First-principles data

- cubic Sr3Sc2O5I2 (space group No. 199): r2SCAN+rVV10 volume 21.7 Å³ per atom
- monoclinic CsLuF4 (space group No. 14): hybrid DFT (HSE06) calculated band gap 8.06 eV
- Li2SrTiO4 (space group I-42m): DFT (r2SCAN) density 3.69 g/cm³, energy above competing phases 8 meV/atom, cohesive energy 5.54 eV/atom
- rock-salt indium monoselenide (space group No. 225): r2SCAN+rVV10 density 6.50 g/cm³, energy above competing phases 98 meV/atom, cohesive energy 3.23 eV/atom, states at Fermi level 0.50 per eV per atom; vs observed: InSe (phase not stated): density 5.55 g/cm³
- tetragonal Li5Al3Si2P2 (space group No. 137): hybrid DFT (HSE06) calculated band gap 0.95 eV
- cubic Sc2TcOs (space group No. 225): DFT (r2SCAN) magnetic moment 0.00 μB per atom
- Ag3BO3-II (space group R-3c): hybrid DFT (HSE06) calculated band gap 1.84 eV
- tetragonal Ti2CuSb3 (space group No. 115): DFT (r2SCAN) density 7.35 g/cm³, energy above competing phases 71 meV/atom, cohesive energy 3.81 eV/atom, states at Fermi level 0.62 per eV per atom
- monoclinic KSbBr4 (space group No. 15): r2SCAN+rVV10 with independent particles and HSE06's gap, where absorption reaches 1 per μm photon energy at which absorption reaches 1 per μm 3.49 eV
- tetragonal CuAl3As2Se2 (space group No. 115): DFT (r2SCAN) static dielectric constant 9.6
- monoclinic Ca3Rh2O6 (space group No. 12): DFT (r2SCAN) volume 12.5 Å³ per atom
- 3R-Ta2CS2 (space group R-3m): r2SCAN+rVV10 density 9.20 g/cm³, energy above competing phases 44 meV/atom, cohesive energy 7.10 eV/atom, states at Fermi level 0.14 per eV per atom